Computed values

Calculations on the etch step (*O)3Si(OH) + H2O(g) → (*O)2Si(OH)2 + *OH (H2O breaking the Si-O back bond) on amorphous SiO2 slab with an areal density of 4.1 OH per nm² (Si site, starting Si-O bonds (Å): 1.60, 1.63, 1.64, 1.64, cell 1.45 nm²) with HSE06-D3(BJ)//r²SCAN+rVV10 (remark: r2SCAN+rVV10 missed its lab check on barriers; a higher saddle may lie on the way; one patch of a glass that a learned potential made; one site of one small amorphous model; the surface is metastable, as it has a lower form) yield an activation energy from the adsorbed state of 1.66 eV, a transition state energy with respect to the separated reactants of 1.06 eV and a barrier height for the reverse reaction of 1.91 eV. With PBEsol ΔSCF on r²SCAN+rVV10 geometries, we obtain for an O atom (bonded to O, and to Si of the surface) of intact adsorbed O2 on bare C54-phase TiSi2(001) (adsorbate coverage of 0.64 per nm²) (remark: its lab check passed, but had no case like this; the thin slab distorts; the surface is metastable, as it has a lower form; at best metastable, as a reacted form is lower) an O 1s BE (vs. EF, one-point calibration to experiment) of 531.55 eV. Calculations on an isolated neutral As–Cs atom pair (lowest-energy state found, with respect to the isolated atoms) with scalar-relativistic CCSD(T) (remark: not checked against measurements) yield an E_int at R = 1.3 Å of 68.99 eV, an E_int at R = 1.4 Å of 47.38 eV, an E_int at R = 1.5 Å of 32.39 eV, an E_int at R = 1.6 Å of 22.02 eV, an E_int at R = 1.8 Å of 10.01 eV and an E_int at R = 2 Å of 4.430 eV. With HSE06 on r²SCAN+rVV10 geometries, we obtain for polar orthorhombic Hf0.5Zr0.5O2 (space group Pca2_1) with 6.25% of the cations replaced by Lu and 6.25% by Ta (stress-free cell, one SQS of composition Hf14Zr14Lu2Ta2O64, uniform +P to -P reversal, polar ↔ spacer layers) (remark: not checked against measurements; may be too low, as this method's own top may lie elsewhere; another path to the same state is lower) a switching barrier Eb of 40.5 meV per formula unit. With r²SCAN+rVV10, we obtain for tetragonal (P42/nmc) ZrO2 with La on 12.5% of the cation sites and compensating vacancies on 3.12% of the O sites, with the dopants filling adjacent cation planes in turn, normal to the polar phase's a axis (no applied stress or strain, modeled with a Zr28La4O62 cell) (remark: not checked against measurements; the tetragonal cell is distorted, and is tetragonal only on average) a shortest edge length of the pseudo-cubic unit cell of 5.158 angstrom, an intermediate pseudo-cubic cell parameter of 5.203 angstrom and a largest pseudocubic lattice parameter of 5.207 angstrom. With DFT (r2SCAN), we obtain for nitrogen incorporated in place of oxygen in an amorphous oxide of In, Ga and Zn in the atomic ratio 2:1:2 (O site with d(O–Zn) = 1.96 Å and d(O–In) = 2.10, 2.18, 2.33 Å in the defect-free cell) (remark: a learned potential made the glass; not checked against measurements, and a related check on crystals missed; a single hole may be bound too weakly; one site in one model; may include the glass's own relaxation) a trap depth Ec − Et (0/-1) of 0.22 eV and an acceptor ionization energy (0/-1) of 1.06 eV. Calculations on the reaction SiMe3(NMe2) → SiMe3* + NMe2* (dissociative adsorption) on pristine anatase TiO2(101) (surface cell area 1.16 nm²) with rev-vdW-DF2//r²SCAN+rVV10 (remark: not checked against measurements) yield an adsorption energy of the reactant before it reacts (negative values mean binding) of -1.02 eV and a reaction energy relative to the separated reactants of -1.03 eV. Calculations on the (111) facet of RuSi (space group Pm-3m, cubic) (16.8 Å slab cleaved between layers 0.84 Å apart to expose Ru and Si on opposite faces, positions optimized in the 1×1 cell, ruthenium lying 0.83 Å below the highest atom of the silicon face) with DFT (r2SCAN) yield a vertical shift from the bulk lattice site (positive towards the vacuum) of -0.08 angstrom, an in-plane displacement from the bulk position of 0.00 angstrom, a net Bader charge of -1.02 e and a shortest ruthenium-silicon distance of 2.414 angstrom. Calculations on gaseous [In(OiPr)3]2 with PBE0-D3(BJ) yield a shortest In-O distance, centre to ligand of 1.990 angstrom, a longest center-to-ligand In-O distance of 2.130 angstrom, an intrinsic atomic orbital charge on the central In of 1.26 e, a q_Bader(In), central atom of 1.89 e and a distance between the two central atoms of 3.298 angstrom. Calculations on one impact of a neutral 15 eV Ar atom on clean Ru(0001) (incident perpendicular to a 0 K slab, targeted 0.1 Å from the middle of the widest opening between the top atoms, undeflected path passing 1.46 Å from one top Ru atom and 1.58 Å from another, depths positive below and negative above the uppermost host atom) with r²SCAN molecular dynamics (remark: one trajectory, not a mean) yield a change in potential energy ΔU at t = 56.7 fs of 7.31 eV, a change in potential energy ΔU at t = 76 fs of 8.36 eV, a change in potential energy ΔU at t = 91.2 fs of 7.79 eV, a change in potential energy ΔU at t = 105.4 fs of 6.88 eV, a change in potential energy ΔU at t = 119.4 fs of 7.37 eV and a change in potential energy ΔU at t = 133.4 fs of 7.24 eV. With RPBE ΔSCF on r²SCAN+rVV10 geometries, we obtain for an O atom (in C5MoO5; bonded to C; O-C 1.16 Å; one of 3 alike) of the adsorbed product of the step Mo(CO)6 → Mo(CO)5* + CO* on bare Pt(111) (coverage 0.94 per nm²) (remark: not checked against measurements; the program warned about the relaxation's electronic state; the product may have lower forms) a core-level shift (CLS) of O 1s, after addition of the surface's pre-adsorption work function, with respect to O bound to C in the free hexacarbonylmolybdenum(0) molecule of -3.06 eV. Calculations on a Zn atom (bonded to 5 O; 3.14 Å from the defect) at interstitial H (charge +1; as a hydroxyl; nearest metals Ga at 2.5 Å, Zn at 2.6 Å, In at 2.8 Å, In at 2.8 Å and In at 3.0 Å) in amorphous InGaZnO_x (In/Ga/Zn molar ratio 2/2/1) with DFT (r2SCAN) (remark: not checked against measurements; a learned potential made the glass; without the cell's charged background, about 0.2 eV higher per unit of positive charge; with the core hole its sign may differ) yield a Zn 1s binding energy shift in the initial-state approximation, relative to the Zn mean in the pristine film of 0.01 eV and an initial-state Zn 1s core-level binding energy shift relative to the same atom in the defect-free structure of 0.08 eV. Calculations on Mo(CO)6 adsorbed on a full inhibitor layer of benzenethiol (bound by PhSH + NH2* → C6H5S* + NH3; 3.4 per nm²), less one molecule per cell, on amorphous Si3N4, surface groups: 4.3 NH2/nm² + 4.3 NH/nm² (in-plane cell area 1.16 nm², pressure of the gas 10 Pa) with transition-state theory on optB88-vdW//r²SCAN+rVV10 (remark: not checked against measurements; one patch of a glass that a learned potential made; the slab has a lower form; with estimated vibrations) yield a log10(equilibrium coverage) of the molecularly adsorbed species at 250 °C, as a fraction of sites and with reactions neglected of -6.9. Calculations on an O vacancy with 2 H added, near the interface between amorphous SiO2 and the amorphous InGaZnO4 beneath it (model 2) (z = 2.3 Å into amorphous InGaZnO4, with z = 0 at interface 1) with hybrid DFT (HSE06) (remark: one site in one model; a metastable level; the glass itself may hold the carrier; this method missed its lab check) yield a (+1/0) charge transition level above the a-InGaZnO4 VBM of 2.13 eV. Calculations on Zr-alloyed SrTiO3 perovskite with 6 Zr on the Ti sublattice per 8 formula units (stress-free P21 structure, one SQS configuration) with r²SCAN+rVV10 (remark: not checked against measurements) yield an average bond length dav of Sr of 2.698 angstrom, a minimum bond length around Sr of 2.481 angstrom, an ECN of Sr of 8.6, a greatest distance of any Sr atom from its ideal site of 0.19 angstrom, an average bond length dav of Zr of 2.087 angstrom and a minimum bond length around Zr of 2.068 angstrom. Calculations on the Sb_{Si}–H_{i} pair in diamond cubic Si (space group Fd-3m, cubic) (N↑ − N↓ equivalent to 0 μB at q = +2 and 1 μB at q = +1) with hybrid DFT (HSE06) (remark: one charge is never the lowest (negative U); the pair isn't bound at some charges; such energies were too low in their lab check) yield an Eem for electron capture at q = +2 (vertical, if radiative) of 0.42 eV, an E_abs for electron photoemission to the conduction band from q = +1 (vertical) of 0.55 eV, a vertical emission energy for radiative hole capture at charge state +1 of 0.59 eV and an optical ionization energy (vertical) for hole detrapping from charge +2 of 0.72 eV.